Y4Co3Zn (Pmm2) | DFT-r2SCAN | elastic constant (C44) 32.0 GPa | elastic constant (C55) 31.9 GPa | elastic constant (C66) 37.0 GPa